- H-terminated Si(110) (apart from the reaction site), band of the Si-H stretch of SiH bonded to Ge and two Si (one mode per cell) at the reacting site after the step BH3(g) → BH2* + H* (at two bonded surface atoms (bare Ge and bare Ge)), 1.3 nm² surface cell: rev-vdW-DF2 (remark: not checked against measurements; the product may have lower forms) out-of-plane IR intensity per cell 7.3 km/mol
- baddeleyite-type hafnia, Al replacing Hf paired with Ta replacing Hf (AlHf–TaHf), spin-1/2 center with charge -1 and roughly C1 symmetry: DFT-HSE06 total spin-up minus spin-down population of the Al atoms 0.00 electrons, total spin-up minus spin-down population of the Hf atoms 0.09 electrons, total spin-up minus spin-down population of the O atoms 0.25 electrons, total spin-up minus spin-down population of the Ta atoms 0.66 electrons